We ran r2SCAN+rVV10 on YMgCo$_{2}$Ni$_{2}$ [No. 44] and found that its density ρ is 6.81 g/cm^3, its formation energy ΔE$_{cp}$ relative to the most competing phases is 32 meV per atom, its cohesive energy is 4.50 eV per atom and its N(E$_{F}$) is 0.42 per eV per atom.
We ran r2SCAN on Ni$_{5}$GeSi [No. 123] and found that its density ρ is 8.15 g/cm^3, its formation energy ΔE$_{cp}$ relative to the most competing phases is 46 meV per atom, its cohesive energy is 4.87 eV per atom and its N(E$_{F}$) is 0.19 per eV per atom.
We ran r2SCAN on Pt$_{4}$AuZn [No. 65] and found that its density ρ is 18.85 g/cm^3, its formation energy ΔE$_{cp}$ relative to the most competing phases is 63 meV per atom, its cohesive energy is 4.79 eV per atom and its N(E$_{F}$) is 0.68 per eV per atom.
We ran r2SCAN on magnesium hydroxide fluoride [No. 62] and found that its density ρ is 2.81 g/cm^3, its formation energy ΔE$_{cp}$ relative to the most competing phases is -5 meV per atom and its cohesive energy is 4.56 eV per atom. Measurements on Mg(OH)F (phase not stated) find a density of 2.743 g/cm³ (X-ray density, X-ray cell volume).
We ran r2SCAN on BaPdSn$_{3}$ [No. 107] and found that its density ρ is 7.28 g/cm^3, its formation energy ΔE$_{cp}$ relative to the most competing phases is -55 meV per atom, its cohesive energy is 3.83 eV per atom and its N(E$_{F}$) is 0.35 per eV per atom.
We ran r2SCAN+rVV10 on Ti$_{2}$V$_{4}$O$_{9}$ [No. 165] and found that its density ρ is 4.88 g/cm^3, its formation energy ΔE$_{cp}$ relative to the most competing phases is -13 meV per atom and its cohesive energy is 6.63 eV per atom.
When Sr$_{6}$Ru$_{3}$O$_{14}$ [No. 143] is calculated with r2SCAN+rVV10, the density ρ is 5.04 g/cm^3, the formation energy ΔE$_{cp}$ relative to the most competing phases is 111 meV per atom and the cohesive energy is 5.32 eV per atom.
When SrLaAl [P63/mmc] is calculated with r2SCAN, the density ρ is 4.28 g/cm^3, the formation energy ΔE$_{cp}$ relative to the most competing phases is 72 meV per atom, the cohesive energy is 3.34 eV per atom and the N(E$_{F}$) is 0.23 per eV per atom.
When orthorhombic inverse perovskite Ca$_{3}$GeO [No. 62] is calculated with r2SCAN+rVV10, the density ρ is 3.36 g/cm^3, the formation energy ΔE$_{cp}$ relative to the most competing phases is -26 meV per atom and the cohesive energy is 4.49 eV per atom.
When Ni$_{15}$Cu$_{4}$Ga [No. 123] is calculated with r2SCAN, the density ρ is 9.28 g/cm^3, the formation energy ΔE$_{cp}$ relative to the most competing phases is 47 meV per atom, the cohesive energy is 4.42 eV per atom and the N(E$_{F}$) is 0.76 per eV per atom.
When SrRuO4 [I41/a] is calculated with r2SCAN, the density ρ is 4.80 g/cm^3, the formation energy ΔE$_{cp}$ relative to the most competing phases is -2 meV per atom and the cohesive energy is 5.05 eV per atom.
We ran r2SCAN on LaCuOSe [P4/nmm] and found that its density ρ is 6.82 g/cm^3, its formation energy ΔE$_{cp}$ relative to the most competing phases is -42 meV per atom and its cohesive energy is 5.52 eV per atom.
We ran r2SCAN on ThCr2Si2-type YIr$_{2}$Si$_{2}$ and found that its density ρ is 10.73 g/cm^3, its formation energy ΔE$_{cp}$ relative to the most competing phases is -95 meV per atom, its cohesive energy is 6.71 eV per atom and its N(E$_{F}$) is 0.35 per eV per atom.
When Ru$_{2}$VGa [No. 225] is calculated with PBEsol, the density ρ is 10.19 g/cm^3, the formation energy ΔE$_{cp}$ relative to the most competing phases is -114 meV per atom and the N(E$_{F}$) is 0.19 per eV per atom.
We ran r2SCAN on Ga$_{5}$As$_{3}$Te$_{3}$ [No. 8] and found that its density ρ is 5.45 g/cm^3, its formation energy ΔE$_{cp}$ relative to the most competing phases is 29 meV per atom and its cohesive energy is 3.09 eV per atom.
We ran r2SCAN+U on Ni2O3 [R-3c] and found that its density ρ is 6.03 g/cm^3, its formation energy ΔE$_{cp}$ relative to the most competing phases is 56 meV per atom and its N(E$_{F}$) is 0.30 per eV per atom. When Ni2O3 (phase not stated) is measured, the density is 4.83 g/cm³.
When Ge$_{3}$Se$_{4}$ [No. 19] is calculated with r2SCAN+rVV10, the density ρ is 4.72 g/cm^3, the formation energy ΔE$_{cp}$ relative to the most competing phases is 78 meV per atom and the cohesive energy is 3.47 eV per atom.
We ran r2SCAN+rVV10 on Cd3BeS4 [I-42m] and found that its density ρ is 4.52 g/cm^3, its formation energy ΔE$_{cp}$ relative to the most competing phases is 26 meV per atom and its cohesive energy is 3.38 eV per atom.
When Ti3AuO [Pm-3m] is calculated with PBEsol, the density ρ is 8.72 g/cm^3, the formation energy ΔE$_{cp}$ relative to the most competing phases is -41 meV per atom and the N(E$_{F}$) is 0.97 per eV per atom.
We ran r2SCAN+rVV10 on NiBi$_{3}$ [No. 62] and found that its density ρ is 10.90 g/cm^3, its formation energy ΔE$_{cp}$ relative to the most competing phases is 13 meV per atom, its cohesive energy is 3.13 eV per atom and its N(E$_{F}$) is 0.46 per eV per atom. Measurements on NiBi3 (Pnma) find a density of 10.9 g/cm³ (single crystal, X-ray density, X-ray diffraction).
We ran r2SCAN on V$_{5}$Sn [No. 65] and found that its density ρ is 7.06 g/cm^3, its formation energy ΔE$_{cp}$ relative to the most competing phases is 37 meV per atom, its cohesive energy is 4.50 eV per atom and its N(E$_{F}$) is 0.92 per eV per atom.
When Sr$_{8}$As$_{5}$Te [No. 82] is calculated with r2SCAN+rVV10, the density ρ is 4.67 g/cm^3, the formation energy ΔE$_{cp}$ relative to the most competing phases is 10 meV per atom, the cohesive energy is 3.83 eV per atom and the N(E$_{F}$) is 0.56 per eV per atom.
We ran PBEsol on niobium(II) sulfide [No. 187] and found that its density ρ is 6.84 g/cm^3, its formation energy ΔE$_{cp}$ relative to the most competing phases is 24 meV per atom and its N(E$_{F}$) is 0.62 per eV per atom.
We ran r2SCAN+rVV10 on BaCa2Cl6 [P-31m] and found that its density ρ is 2.56 g/cm^3, its formation energy ΔE$_{cp}$ relative to the most competing phases is 47 meV per atom and its cohesive energy is 4.45 eV per atom.
We ran HSE06 on NdLuO3 [Pnma] and found that its density ρ is 8.54 g/cm^3 and its formation energy ΔE$_{cp}$ relative to the most competing phases is 30 meV per atom.
When Au2AlBO4 [I-4] is calculated with r2SCAN, the density ρ is 9.28 g/cm^3, the formation energy ΔE$_{cp}$ relative to the most competing phases is 366 meV per atom, the cohesive energy is 5.01 eV per atom and the N(E$_{F}$) is 0.10 per eV per atom.
When HfZr$_{2}$Bi$_{3}$ [No. 63] is calculated with r2SCAN, the density ρ is 10.89 g/cm^3, the formation energy ΔE$_{cp}$ relative to the most competing phases is -9 meV per atom, the cohesive energy is 4.51 eV per atom and the N(E$_{F}$) is 0.57 per eV per atom.
When NpGe3 [Pm-3m] is calculated with r2SCAN, the density ρ is 9.82 g/cm^3, the formation energy ΔE$_{cp}$ relative to the most competing phases is 43 meV per atom, the cohesive energy is 4.34 eV per atom and the N(E$_{F}$) is 0.63 per eV per atom.
We ran r2SCAN on Co$_{2}$BeSi [No. 123] and found that its density ρ is 6.81 g/cm^3, its cohesive energy is 4.93 eV per atom and its N(E$_{F}$) is 0.205 per eV per atom.
When Zn8Sc15RhO32 [R-3m] is calculated with HSE06, the density ρ is 4.55 g/cm^3 and the formation energy ΔE$_{cp}$ relative to the most competing phases is 29 meV per atom.
We ran optB86b-vdW on Na$_{2}$PtS$_{2}$ [No. 36] and found that its density ρ is 5.08 g/cm^3 and its formation energy ΔE$_{cp}$ relative to the most competing phases is -29 meV per atom.
When Pd$_{2}$Cu$_{2}$H [No. 123] is calculated with r2SCAN, the density ρ is 10.13 g/cm^3, the formation energy ΔE$_{cp}$ relative to the most competing phases is 19 meV per atom, the cohesive energy is 3.76 eV per atom and the N(E$_{F}$) is 0.25 per eV per atom.